DFT results

| crystal | symmetry | method | result |
|---|---|---|---|
| NaNiAlF$_6$ | P4$_2$nm, tetragonal | r2SCAN+U | CB1–CB2 separation within the CBM spin channel 0.00 eV; m$_h$* (DOS) 23 m₀; 300 K effective density of valence-band states N$_V$ 2.7e+21 cm^-3; energy offset ΔE to the next same-spin valence band 0.00 eV |
| GdNi(SO$_4$)(OH)$_3$ | Pnma, orthorhombic | r2SCAN+U | CB1–CB2 separation within the CBM spin channel 0.00 eV; effective hole mass 12 m₀; m$_h$* (DOS) 13 m₀; 300 K effective density of valence-band states N$_V$ 1.2e+21 cm^-3; energy offset ΔE to the next same-spin valence band 0.00 eV |
| Cs$_2$FeF$_5$ | P4/mmm, tetragonal | r2SCAN+U | CB1–CB2 separation within the CBM spin channel 0.00 eV; m$_h$* (DOS) 22 m₀; 300 K effective density of valence-band states N$_V$ 2.6e+21 cm^-3; energy offset ΔE to the next same-spin valence band 0.89 eV |
| GdHBrF | R-3m, rhombohedral | r2SCAN+rVV10 | CB1–CB2 separation within the CBM spin channel 0.00 eV; effective hole mass 2.0 m₀; m$_h$* (DOS) 2.6 m₀; 300 K effective density of valence-band states N$_V$ 1.1e+20 cm^-3; energy offset ΔE to the next same-spin valence band 0.27 eV |
| GdScO3 | R-3c | r2SCAN | CB1–CB2 separation within the CBM spin channel 0.01 eV; effective hole mass 0.98 m₀; m$_h$* (DOS) 0.97 m₀; 300 K effective density of valence-band states N$_V$ 2.4e+19 cm^-3; energy offset ΔE to the next same-spin valence band 0.51 eV |
| Gd2SeCl4 | C2/c | r2SCAN | CB1–CB2 separation within the CBM spin channel 0.00 eV; effective hole mass 1.5 m₀; m$_h$* (DOS) 5.8 m₀; 300 K effective density of valence-band states N$_V$ 3.5e+20 cm^-3; energy offset ΔE to the next same-spin valence band 0.14 eV |
| SrCm$_2$F$_8$ | C2/m, monoclinic | r2SCAN | CB1–CB2 separation within the CBM spin channel 0.00 eV; effective hole mass 28 m₀; m$_h$* (DOS) 21 m₀; 300 K effective density of valence-band states N$_V$ 2.4e+21 cm^-3; energy offset ΔE to the next same-spin valence band 0.00 eV |
| RbGdCl$_4$ | P2/c, monoclinic | r2SCAN+rVV10 | CB1–CB2 separation within the CBM spin channel 0.01 eV; effective hole mass 3.9 m₀; m$_h$* (DOS) 3.5 m₀; 300 K effective density of valence-band states N$_V$ 1.6e+20 cm^-3; energy offset ΔE to the next same-spin valence band 0.04 eV |
| RbBe$_2$PuF$_8$ | R32, rhombohedral | r2SCAN | CB1–CB2 separation within the CBM spin channel 0.00 eV; energy separation to the opposite-spin conduction band minimum 1.57 eV; m$_h$* (DOS) 32 m₀; 300 K effective density of valence-band states N$_V$ 4.5e+21 cm^-3; energy offset ΔE to the next same-spin valence band 0.21 eV |
| Gd2GeB2O8 | Pbcn | r2SCAN | CB1–CB2 separation within the CBM spin channel 0.00 eV; effective hole mass 9.7 m₀; m$_h$* (DOS) 17 m₀; 300 K effective density of valence-band states N$_V$ 1.7e+21 cm^-3; energy offset ΔE to the next same-spin valence band 0.00 eV |
| Ce$_2$SeCl$_2$F$_2$ | R-3m, rhombohedral | r2SCAN+rVV10 | CB1–CB2 separation within the CBM spin channel 0.00 eV; m$_h$* (DOS) 23 m₀; 300 K effective density of valence-band states N$_V$ 2.9e+21 cm^-3; energy offset ΔE to the next same-spin valence band 0.00 eV |
| Li$_4$Ag$_3$CaF$_{12}$ | Im-3, cubic | r2SCAN | CB1–CB2 separation within the CBM spin channel 0.00 eV; energy separation to the opposite-spin conduction band minimum 3.54 eV; m$_h$* (DOS) 49 m₀; 300 K effective density of valence-band states N$_V$ 8.6e+21 cm^-3; energy offset ΔE to the next same-spin valence band 0.00 eV; depth of the opposite-spin valence-band top below the VBM 0.53 eV |